First-principles data

Calculations on the (110) surface of tetragonal MnCo<sub>2</sub>Pd in P4mm (7.8 Å slab) with revPBE yield a net magnetization of 1.94 Bohr magnetons per atom. Calculations on a 2D slab of hexagonal VPBr in P6<sub>3</sub>mc (4 monolayers) with DFT (LDA) yield a net magnetization of 0.04 Bohr magnetons per atom.